r²SCAN predicts that trigonal Pt₂ZnSe₃ in P-3m1 has a density of states at the Fermi energy of 0.096 per eV per atom.
r²SCAN gives tetragonal RuNdAsO in P4/nmm a density of states at the Fermi energy of 0.22 per eV per atom.
r²SCAN predicts that rhombohedral PaMn₃Se₆ in R3 has a density of states at the Fermi energy of 0.38 per eV per atom.
r²SCAN predicts that orthorhombic Al₄Pd₂SrBa in Amm2 has a density of states at the Fermi energy of 0.42 per eV per atom.
r²SCAN predicts that monoclinic RhAuSe₄ in P2/m has a density of states at the Fermi energy of 0.017 per eV per atom.
r²SCAN gives orthorhombic ordered Zr₀.₅Ti₀.₅ in Amm2 a density of states at the Fermi energy of 0.82 per eV per atom.
r²SCAN gives orthorhombic Al₂AuTi₃ in Cmmm a density of states at the Fermi energy of 0.52 per eV per atom.
r²SCAN+U gives orthorhombic V₄KO₁₀ in Cmcm a density of states at the Fermi energy of 0.14 per eV per atom.